DFT results

* pseudomorphic Al0.5Ga0.5N/GaN(0001), Ga atom (bonded to 4 N at 1.96 to 1.97 Å; 6.0 Å into the Al0.5Ga0.5N from the interface at the N face (000-1) of GaN) in a stack: hybrid DFT (HSE06) (remark: one small model of the interface; the alloy is an ordered stand-in) gallium partial atomic charge (IAO scheme, ground state) 0.84 e
* Al2O3/cation-terminated In0.5Ga0.5As(001), Ga atom (bonded to 3 As at 2.38 to 2.45 Å; 3.1 Å from the defect's centre; 3.1 Å into the In0.5Ga0.5As from the interface) at an As vacancy (charge +1; 4.8 Å into the In0.5Ga0.5As from the interface) in a stack: hybrid DFT (HSE06) (remark: one small model of the interface; the alloy is an ordered stand-in) gallium partial atomic charge (IAO scheme, ground state) 0.26 e
* amorphous SiO2 on the (001) surface of β-Ga2O3, Ga atom (bonded to 5 O at 1.82 to 1.99 Å; 2.0 Å into the β-Ga2O3 from the interface) in a stack: hybrid DFT (HSE06) (remark: one small model of the interface) gallium partial atomic charge (IAO scheme, ground state) 1.14 e
* slab of GaN with SiO2-covered polar faces, Ga atom (bonded to 3 N at 1.87 to 1.88 Å; 2.4 Å from the defect's centre; 5.7 Å into the GaN from the interface at the Ga face (0001) of GaN) (the higher in binding energy of 2 such) at an N vacancy (charge +3; 5.9 Å into the GaN from the interface at the N face (000-1) of GaN) in a stack: hybrid DFT (HSE06) (remark: one small model of the interface) gallium partial atomic charge (IAO scheme, ground state) 0.89 e
* all-amorphous SiO2-on-InGaZnO4 stack, Ga atom (bonded to 3 O at 1.79 to 1.85 Å and 1 F at 1.90 Å; bonded to the added F; 2.7 Å into the amorphous InGaZnO4 from the interface) at an O vacancy with added F (charge +1; 1.3 Å into the amorphous InGaZnO4 from the interface) in a stack: hybrid DFT (HSE06) (remark: one small model of the interface; includes a wider rearrangement of the stack) gallium partial atomic charge (IAO scheme, ground state) 1.15 e
* Al2O3 on Ga-terminated GaAs(001), Ga atom (bonded to 2 O at 1.85 to 1.95 Å and 2 As at 2.46 to 2.48 Å; 0.5 Å into the GaAs from the interface) in a stack: hybrid DFT (HSE06) (remark: one small model of the interface) gallium partial atomic charge (IAO scheme, ground state) 0.68 e
* all-amorphous HfO2-on-InGa3Zn2O8 stack, Ga atom (bonded to 4 O at 1.82 to 1.86 Å; 6.5 Å into the amorphous InGa3Zn2O8 from the interface) in a stack: hybrid DFT (HSE06) (remark: one small model of the interface) gallium partial atomic charge (IAO scheme, ground state) 1.08 e